Computed values

According to GGA-PBEsol, La4Sr3Ge13 in Cmcm, No. 63 has a mean atomic volume of 24.1 Å3/atom.

At the r2SCAN+rVV10 level, Co3TiTa2Te6 in P31m shows a magnetic moment per atom of 0.00 μB per atom.

At the r²SCAN level, the In2CdCsAs3(101) surface in P42/mmc, No. 131 shows a γ_surf of 0.36 J m-2.

At the r²SCAN level, the Ir2FeTi(331) surface in Fm-3m, No. 225 shows a vacuum work function of 4.29 eV.

At the HSE level, Pb3Sr2O8 in C2/m, No. 12 shows a computed E_g of 2.45 eV.

At the r2SCAN+rVV10 level, the LaK3F6(111) surface in Ia-3, No. 206 shows a valence band maximum below the vacuum level of 7.49 eV.

According to r²SCAN, Cd2Os2Zr3 in I4/mmm, No. 139 has a modulus of rigidity (G) of 63 GPa and a Young's modulus of 162 GPa.

At the r²SCAN level, La8Rb8Cs16H4OF42 in P1, No. 1 shows a bulk elastic modulus of 23 GPa.

At the r²SCAN level, the (20-1) surface of Ho15Ga29Sb in Cm shows a γ_surf of 1.24 J m-2.

According to r²SCAN, the Au3Pd8IrSb12(10-10) surface in P-31m, No. 162 has a vacuum work function of 4.68 eV.

According to r2SCAN0, In8Sc7LaF48 in R3, No. 146 has a computed E_g of 9.28 eV.

According to HSE, ordered NaBa1.5Sr1.5CaB3N6 in P-1, No. 2 has a heat of formation of -1.06 eV/atom.

According to r2SCAN+rVV10, Lu4SbAs3 in R-3m has a crystal density of 9.09 g cm⁻³, a decomposition energy ΔE_d (compound minus competing phases) of 15 meV per atom, a cohesive energy E_c of 5.35 eV/atom and a N(E_F) of 0.13 per eV per atom.

At the r²SCAN level, the Ga2NiW3C(111) surface in Fd-3m, No. 227 (spin-paired calculation) shows a γ_surf of 2.19 J m-2.

According to r²SCAN, the (4-3-11) surface of Zr6Ru6OsAl in R-3 has a γ_surf of 2.58 J m-2.

At the r²SCAN level, the Nb8GaLi7O16(01-12) surface in P-3m1, No. 164 shows a γ_surf of 1.72 J m-2.

According to r²SCAN, Ni14MoSi in P4/mmm, No. 123 has a crystal density of 9.11 g cm⁻³, a decomposition energy ΔE_d (compound minus competing phases) of 50 meV per atom, a cohesive energy E_c of 4.79 eV/atom and a N(E_F) of 1.10 per eV per atom.

At the r2SCAN+rVV10 level, Pd6Ge2Bi in Pnma, No. 62 shows a crystal density of 11.42 g cm⁻³, a decomposition energy ΔE_d (compound minus competing phases) of 56 meV per atom, a cohesive energy E_c of 4.54 eV/atom and a N(E_F) of 0.27 per eV per atom.

At the r2SCANh level, tetragonal platinum(II) sulfide shows a computed minimum direct energy gap of 1.57 eV, a computed band gap including spin-orbit coupling of 1.36 eV, a crystal density of 10.16 g cm⁻³ and a decomposition energy ΔE_d (compound minus competing phases) of -167 meV per atom. In the lab, it shows a band gap of 0.64 eV (thermal gap) and a density of 10.04 g/cm³ (298 K).

According to r2SCAN+rVV10, Ge2Sb2Te3 in R-3m has a crystal density of 6.49 g cm⁻³, a decomposition energy ΔE_d (compound minus competing phases) of 89 meV per atom, a cohesive energy E_c of 3.03 eV/atom and a N(E_F) of 0.62 per eV per atom.

According to r2SCAN+U, Cu2BaO4 in I41/a, No. 88 has a bulk elastic modulus of 113 GPa.

According to r²SCAN, the (221) surface of Li3CaYSiN4 in C2/m has a valence band maximum below the vacuum level of 3.22 eV.

According to r2SCAN+rVV10, CsPb5ScO12 in C2/m has a bulk elastic modulus of 83 GPa.

At the r2SCAN+rVV10 level, a neutral Te vacancy in LiIn2Al2As3Te2 in I-4m2 shows a ΔM_tot per vacancy of 0.00 μ_B.